Formula & Symmetry & Method & Remark & Lowest q = 0 optical phonon frequency ν_opt (minus sign if imaginary) [cm⁻¹] \\
\hline
Fe5Pt2 & C2/m & EAM (force field) & - & 103.3 \\
Hg3Mg5 & #65 & MACE-MPA-0 (machine-learned potential) & - & 25.92 \\
C5H9I4Hg2NO2 & #1 & rVV10 & - & 18.56 \\
Ru3WNb2Ti2 & #99 & SevenNet-0 (machine-learned potential) & - & 46.67 \\
AuFe2WN & #123 & PET-OMat-S (machine-learned potential) & not the ground state & 75.54 \\
Rb3K3H4Br2 & #5 & PET-MAD-S 1.6 (machine-learned potential) & - & 27.29 \\
Sn2Hg2SSeTe2 & R3m & PET-OMat-S (machine-learned potential) & - & -41.23 \\
GaInSTe & #160 & rev-vdW-DF2 & - & 43.50 \\
WTaCSi & #160 & MACE-MPA-0 (machine-learned potential) & - & 89.55 \\
Sn5Ge2C3 & #160 & MACE-MPA-0 (machine-learned potential) & - & 16.78 \\
Ga2CuTi & #63 & PET-MAD-S 1.6 (machine-learned potential) & - & 80.60 \\
Ta8Pt & I4/mmm & PBEsol & - & 94.72 \\